First-principles data

r²SCAN+U gives InCrWO6 (space group P-31c) a distance to the next valence band of its spin of 0.02 eV.
r2SCAN gives HoFe2Ge2 (space group I4/mmm) a field gradient Vzz (Fe) of -0.15 ×10²¹ V/m², a field gradient's asymmetry (Fe) of 0.00, a field gradient Vzz (Ge) of 6.33 ×10²¹ V/m², a field gradient's asymmetry (Ge) of 0.00, a quadrupole coupling size (Ge) of 30.0 MHz and a highest NQR line (Ge) of 5.00 MHz.
r²SCAN+rVV10 predicts that Cs2Cu2USe4 (space group C2/m) has a largest spin moment within a sphere of 2.05 μB.
r2SCAN predicts that orthorhombic PuSc$_{2}$S$_{4}$ (space group Cmcm) has a mean Bader charge (Sc) of 1.82 e, a mean Bader charge (Pu) of 1.68 e and a mean Bader charge (S) of -1.33 e.
r²SCAN+rVV10 predicts that trigonal Ca$_{2}$SrSe$_{3}$ (space group P-3m1) has a field gradient Vzz (Sr) of -1.10 ×10²¹ V/m², a field gradient's asymmetry (Sr) of 0.00, a quadrupole coupling size (Sr) of 8.12 MHz, a highest NQR line (Sr) of 1.35 MHz, a field gradient Vzz (Ca) of 0.192 ×10²¹ V/m² and a field gradient's asymmetry (Ca) of 0.00.
HSE06 gives Cs2AcPu2O7 (space group P1) a calculated least direct gap of 2.53 eV.
r²SCAN+rVV10 gives orthorhombic La$_{5}$Ge$_{2}$Sb$_{2}$ (space group Cmce) a states at Fermi level with spin-orbit coupling of 0.73 per eV per atom.
r2SCAN predicts that Ca6GaSn2 (space group P-62m) has an energy of formation of -0.6 eV/atom.
r²SCAN+rVV10 predicts that monoclinic Sn$_{3}$CaS$_{4}$ (space group Pm) has an elastic constant (C44) of 10.2 GPa, an elastic constant (C55) of 10.9 GPa, an elastic constant (C66) of 49.8 GPa, an elastic constant (C15) of -0.8 GPa, an elastic constant (C25) of 2.0 GPa and an elastic constant (C35) of 5.7 GPa.
r2SCAN gives orthorhombic Zn$_{2}$PtCa (space group Pnma) a width of hyperbolic range of 0.00 eV and a mean interband ε2 from 800 to 2500 nm of 36.
r2SCAN predicts that orthorhombic MoW$_{2}$V$_{3}$ (space group Cmmm) has a permittivity at 633 nm (ε1) of -2.1 and a permittivity at 633 nm (ε2) of 26.
r2SCAN predicts that monoclinic SnPd$_{8}$Mn$_{2}$ (space group C2/m) has a plasma frequency of 3.67 eV, a rms Fermi velocity of 4.85 ×10⁵ m/s, a resistivity times mean free path of 19.3 ×10⁻¹⁶ Ω m², a lowest plasma frequency of 3.30 eV, a highest plasma frequency of 4.31 eV and a resistivity times mean free path along best axis of 15.3 ×10⁻¹⁶ Ω m².
r2SCAN predicts that monoclinic lanthanum dititanate (space group C2/m) has a mean electron mass of 4.00 m_e.
r²SCAN+rVV10 gives C10H3Cl6NO (space group P21) an energy of formation of -0.1 eV/atom.
r2SCAN predicts that RbSn2(PO4)3 (space group R-3) has a mean Bader basin volume (Rb) of 24.4 Å³, a mean Bader basin volume (Sn) of 9.5 Å³, a mean Bader basin volume (P) of 2.7 Å³ and a mean Bader basin volume (O) of 15.8 Å³.
r2SCAN gives orthorhombic In$_{3}$Mg$_{2}$Li (space group Cmmm) an absorption of a small sphere in water (400 to 700 nm) of 9.8 μm²/μm³ and an absorption of a small sphere in water (700 to 1350 nm) of 2.7 μm²/μm³.
r²SCAN+U predicts that monoclinic MoCoSr$_{2}$O$_{6}$ (space group P2$_{1}$/c) has a mean electron mass of 3.00 m_e.
r2SCAN predicts that hexagonal RuSc$_{6}$Sb$_{2}$ (space group P-62m) has a quadrupole coupling size (Sb) of 10.6 MHz and a highest NQR line (Sb) of 3.15 MHz.
r²SCAN shifted to the HSE06 gap gives BaCaZrSnO6 (space group F-43m) a refractive index at long wavelengths of 1.97, an electronic permittivity of 3.88, a refractive index at 589 nm of 2.01, a Abbe number of 39, an onset of direct absorption at 1 per μm of 5.96 eV and a calculated onset above band gap of 0.32 eV.
r2SCAN predicts that orthorhombic SnAu$_{3}$Sr$_{2}$ (space group Pmm2) has a states at the Fermi level of 0.33 per eV per atom.
r2SCAN predicts that cubic PtIrSc$_{2}$ (space group Fm-3m) has a states at the Fermi level per eV per atom of its element (Sc 3d) of 0.33, a states at the Fermi level per eV per atom of its element (Ir 5d) of 0.47 and a states at the Fermi level per eV per atom of its element (Pt 5d) of 0.32.
r2SCAN predicts that tetragonal Mn$_{2}$CaC$_{2}$ (space group I4/mmm) has a mean Bader basin volume (Ca) of 13.2 Å³, a mean Bader basin volume (Mn) of 9.8 Å³ and a mean Bader basin volume (C) of 14.7 Å³.
r²SCAN+rVV10 predicts that orthorhombic AgTbBaTe$_{3}$ (space group Cmcm) has an elastic constant (C44) of 9.8 GPa, an elastic constant (C55) of 23.0 GPa and an elastic constant (C66) of 32.9 GPa.
r2SCAN gives orthorhombic ZnBiBa$_{2}$O$_{5}$ (space group Cmc2$_{1}$) an elastic constant (C11) of 177 GPa, an elastic constant (C12) of 50.7 GPa, an elastic constant (C13) of 29.8 GPa, an elastic constant (C22) of 102 GPa, an elastic constant (C23) of 65.1 GPa and an elastic constant (C33) of 63.4 GPa.